DFT results

Formula & Space group & System & Functional & Remark & Theoretical smallest direct gap [eV] \\
\hline
Li16Nb2N8O & R-3 & - & HSE06@PBE & - & 4.634 \\
cadmium mercury telluride (Cd6HgTe7) & R3m & uniaxial strain ε = +3% along [0001] & DFT-PBE & doubtful: the gap is so narrow that the bands may be crossed or inverted & 0.131 \\